formula & symmetry & functional & remark & energy of mixing ΔE_mix (reference states: TiSSe and TiSTe, both in space group P3m1) [meV/atom] \\
\hline
S4 Se1 Te3 Ti4 & P3m1 & LDA & doubtful: it includes the strain energy of another functional's geometry & -0.848 \\